Computed values

B3LYP-D4/C-PCM with no outer waters gives [Sb(C2H4NO2)(OH)2(H2O)] in water (roughly square pyramidal, singlet, ligand bound by 1 amine N and 1 carboxyl O; ligand, in any protonation state: glycinate) a Sb–O(carboxyl) distance of 2.157 Å, a r(Sb–N_amine) of 2.505 Å, a shortest Sb–O(hydroxo) bond distance of 2.023 Å, a maximum Sb–OH bond distance of 2.065 Å and a d(Sb–OH2) of 2.866 Å.